DFT results

| crystal | space group | case | functional | remark | surface energy γ [J m-2] | measured |
|---|---|---|---|---|---|---|
| (001)-oriented NiRuGeSi surface | P21, no. 4 | 9.4 Å film | PBE | doubtful: it includes the strain energy of another functional's geometry | 1.6 | - |
| elpasolite (AlNaK2F6) | - | (110)-oriented surface, 11.5 Å film | r2SCAN+D3(BJ)-ATM | - | 0.7 | - |
| (11-20)-oriented In2BAs3 surface | P3m1, no. 156 | 8.1 Å film | PET-MAD-S 1.6 (machine-learned potential) | - | 0.3 | - |
| Fe3Ge | Pm-3m | (111) surface, 6.3 Å film | PBE | - | 1.5 | - |
| (100)-oriented WNbO4 surface | I-4m2, no. 119 | 8.0 Å film | PET-OMAD-S (machine-learned potential) | - | 1.4 | - |
| L12 LaTl3 | Pm-3m | (111) surface, 8.3 Å film | PW91 | doubtful: it includes the strain energy of another functional's geometry | 0.6 | - |
| (010)-oriented beta-Ga2Se3 surface | Cc, no. 9 | 17.5 Å film | PET-OMat-S (machine-learned potential) | - | 0.3 | - |
| (11-20)-oriented hexagonal ZnTe surface | P63mc, no. 186 | 6.4 Å film | PBEsol | - | 0.3 | ZnTe (F-43m): surface energy 0.56 J/m² ((110) face, fracture energy, fracture experiments) |